{"formula": "AlN", "sg": "F-43m", "experimental value": "AlN (P63mc): transverse speed of sound 6360 m/s, or 6.36 km/s, Debye temperature 1150 K (298 K); AlN (wurtzite, P63mc): Vickers hardness 12 GPa (ceramic, 298 K), longitudinal speed of sound 10127 m/s, or 10.127 km/s", "xc": "MEAM (force field)", "Vickers hardness (empirical model) [GPa]": 10.11, "longitudinal wave speed c_L in a polycrystal [km/s]": 10.01, "shear sound speed (polycrystalline) [km/s]": 4.522, "θ_D^el [K]": 695.5}